compound; symmetry; case; functional; remark; result
CoSi2; Fm-3m; fluorite-type structure, under a constant hydrostatic pressure of 8 GPa, in shear on (001) along [110], other stresses relaxed, stress and strain counted from the hydrostatic state; r²SCAN; past the first instability in r2SCAN; "lowest phonon frequency (over a small supercell's wavevectors without the translations, negative if imaginary, at 14% shear strain) -2.19 THz; lowest phonon frequency (over a small supercell's wavevectors without the translations, negative if imaginary, at 15.8% shear strain) -2.43 THz; lowest phonon frequency (over a small supercell's wavevectors without the translations, negative if imaginary, at 21% shear strain) -3.07 THz; lowest phonon frequency (over a small supercell's wavevectors without the translations, negative if imaginary, at 35% shear strain) -4.99 THz"
a-Al2O3 (7.2 OH/nm²); -; "reaction [C4H9O3P]H* + MoOCl4 → [C4H9O3P]MoOCl3* + HCl at a full inhibitor layer of butylphosphonic acid (bound by BuPO3H2 + OH* → PC4H10O3* + H2O; 5.4 per nm²), less one molecule per cell,, surface cell area 1.11 nm²"; HSE06-D3(BJ)//r2SCAN+rVV10; "not checked against measurements; one patch of a glass that a learned potential made; the reference layer relaxed to a lower form; the slab has a lower form"; "transition-state energy (relative to the separated reactants) 0.33 eV; activation barrier (from the adsorbed state) 1.37 eV"
step in which adsorbed MoHO2I and adsorbed H react to give adsorbed MoO2I and adsorbed H2 on Mo(110); -; -; harmonic transition-state theory on rev-vdW-DF2; "this method missed its lab check on barriers; a bond is so stretched that an adsorbate may be little more than its pieces; only an estimate, as no saddle converged"; log10 of the backward rate constant in s⁻¹ (300 °C, per site at unit coverages) 9.4
V_O with 2 added H near the a-HfO2/a-In3GaZn2O8 interface; -; distance from interface 1 into the amorphous In3GaZn2O8: 6.4 Å; r²SCAN; "one site in one model; a lower structure may be missing; not checked against measurements"; binding energy (positive if bound) relative to 2 free H atoms (charge +2 before and after) 4.77 eV
clean Si(100)-p(2×2) with buckled dimers; -; "Pt atom (in C2H6Pt; bonded to 2 C, and to 2 Si of the surface) of reacted Pt(MeCp)Me3 (split into C8H13Pt (on Si) and CH3 (on Si)), at a coverage of 0.85/nm²"; HSE06 ΔSCF on r2SCAN+rVV10 geometries; "its lab check passed, but had no case like this; its calibration, in a metal, may not carry over; other products may be lower; less sure for a transition metal in a compound"; core-level Pt 4f7/2 binding energy (from the vacuum level of the adsorbate-free surface, calibrated to one measured line) 77.70 eV
Al_5 on NH-terminated TiN(111), NH filling every site of the next N layer; -; no reaction with the surface; RPBE; "the same calculation in r2SCAN+rVV10 missed its lab check; an idealized termination"; energy of the heaped or upright form less the flat-lying form -1.74 eV
cyclo[CH(CH3)CH2CH2CH2CH2] adsorbate on the Si-terminated PtSi(011) facet (axes b < a < c); -; -; rev-vdW-DF2; this method missed its lab check on binding energies; "harmonic free energy of adsorption at 10 Pa (200 °C) 0.70 eV; harmonic free energy of adsorption at 10 Pa (300 °C) 0.94 eV; harmonic free energy of adsorption at 10 Pa (400 °C) 1.18 eV"
monoclinic ZrO2; P21/c; Al on Zr's site, charge 0, spin 1/2, about C1 symmetry, nucleus: O with 3 Zr at 2.05 to 2.20 Å, 2.77 Å from the atom with the most spin; DD-PBE0 on HSE06 geometries; a lower, rearranged state exists; "isotropic ¹⁷O hyperfine coupling a -7.98 MHz; axial ¹⁷O hyperfine coupling b (A∥ = a + 2b) -7.20 MHz; net spin on the atom (in its Voronoi cell) 0.040 electrons"
a-InGaZnO4 (cooling rate 3 K/ps); -; "O atom (bonded to 3 In and 1 Ga; 3.61 Å from the defect) at interstitial H (charge -1; as a hydroxyl; nearest metals Zn at 2.5 Å, Zn at 2.6 Å, Ga at 2.7 Å, Zn at 2.8 Å and Ga at 3.2 Å)"; LAK on r2SCAN geometries; "such values missed their lab check; a learned potential made the glass; metals trap two of the electrons, and in HSE06 such forms are almost never as stable as charge +1; includes a lasting rearrangement of the glass"; quadrupole coupling C_Q of ¹⁷O -2.02 MHz
amorphous InGaZn4O7 capped with amorphous HfO2; -; "Hf atom (bonded to 6 O at 1.96 to 2.16 Å; 6.0 Å into the amorphous HfO2 from the interface) in a stack"; r2SCAN ΔSCF on HSE06 geometries; "atoms' shifts narrowly missed their lab check; one small model of the interface; the frozen core made Hf's shifts 21% too large in test molecules"; core-level Hf 4f binding-energy shift (relative to the mean line inside the amorphous HfO2) -0.64 eV
model SiOCH: methylated a-SiO2, 2.8 Si-CH3 nm⁻², 1.4 OH nm⁻²; -; "reaction O-H* + Ru(C6H6)(chd) → O-Ru(C6H6)(chd·H)* (Ru(C6H6)(chd) = (benzene)(1,3-cyclohexadiene)ruthenium) at a full inhibitor layer of (dimethylamino)trimethylsilane (bound by SiMe3(NMe2) + H* → SiC3H9* + C2H7N; 0.7 per nm²), 1.45 nm² slab cell, gas phase at 10 Pa"; transition-state theory on rev-vdW-DF2//r2SCAN+rVV10; "not checked against measurements; one patch of a glass that a learned potential made; the product can fall back, so it assumes a further step that takes 1 s; the slab may have a lower form; with estimated vibrations"; "log10 of the net rate per site in s⁻¹, ignoring competing reactions (150 °C) -17.6; log10 of the net rate per site in s⁻¹, ignoring competing reactions (250 °C) -17.2; log10 of the net rate per site in s⁻¹, ignoring competing reactions (350 °C) -17.0"
TiO2 in the rutile structure with Hf occupying 1 of the Ti sites in 8 formula units; -; (110) film clamped to the lattice of IrO2, space group Imm2, the ideal rutile cell's axes a ≤ b, single domain at 0 K and fixed strain; PBEsol; "the same calculation in r2SCAN+rVV10 missed its lab check; functionals give different space groups; for one orientation of the dopants; the cell is polar, so this may be a frozen ferroelectric's response; undoped rutile TiO2 comes out much too soft"; "lowest principal static permittivity 78.5; middle principal static permittivity 195; highest principal static permittivity 310"